Calculated properties

formula; system; theory; remark; C-Hf separation at the saddle point (bond formed in the reaction) [Å]; Al-F separation at the saddle point (bond formed in the reaction) [Å]; Al-C separation at the saddle point (bond broken in the reaction) [Å]; F-Hf separation at the saddle point (bond broken in the reaction) [Å]; lower bound on the imaginary frequency of the transition state [cm^-1]
HfF4 (100); "ligand transfer F* + Al(CH3)3 → CH3* + AlF(CH3)2, which hands CH3 to a top Hf atom (originally bonded to 6 F; already with 1 CH3 in place of as many F), surface unit cell of 1.52 nm²"; r2SCAN+rVV10; the saddle may be that of another motion; 2.24; 1.78; 3.49; 2.10; 45